Computed values

When the reaction Ni(EtCp)2* → Ni(cyclo[C(CHCH3)CHCHCHCH])(EtCp)* + H* on Ni-terminated δ-Ni2Si(100) (axes b < a < c) precovered with 22.9 Ni per nm² (1.57 nm² cell) is calculated with r2SCAN+rVV10//rev-vdW-DF2 (remark: the same calculation in rev-vdW-DF2 missed its lab check on clean surfaces' barriers; may include the slab's own magnetism), the intrinsic activation energy of the surface step, from the adsorbed reactant is 0.35 eV, the energy of the activated complex relative to the reactant in the gas phase is -1.93 eV and the ΔΔE_TS (covered − clean, each vs. gas phase) is -0.54 eV.
We ran r2SCAN+rVV10//rev-vdW-DF2 on the reaction Ti(CH3)2Cp2* → Ti(cyclo[CCHCHCHCH])(CH3)2(Cp)* + H* on Si-terminated TiSi(210) (axes b < c < a) (remark: the same calculation in rev-vdW-DF2 missed its lab check) and found that its intrinsic activation energy of the surface step, from the adsorbed reactant is 1.27 eV and its energy of the activated complex relative to the reactant in the gas phase is 0.14 eV.
We ran rev-vdW-DF2 on loss of a C atom from CNH2* to the Al/Co-terminated CoAl(110) surface, leaving NH2* + C* (remark: this method missed its lab check) and found that its intrinsic activation energy of the surface step, from the adsorbed reactant is 1.55 eV.
When the reaction Al(CH3CH(CH2)CH3)2(CH3CH(CH3)O)* → Al(CH3CH(CH2)CH3)2* + CH3CH(CH3)O* on Al-terminated Al3Ti(110) is calculated with rev-vdW-DF2 (remark: this method missed its lab check), the intrinsic activation energy of the surface step, from the adsorbed reactant is 0.67 eV and the energy of the activated complex relative to the reactant in the gas phase is -1.32 eV.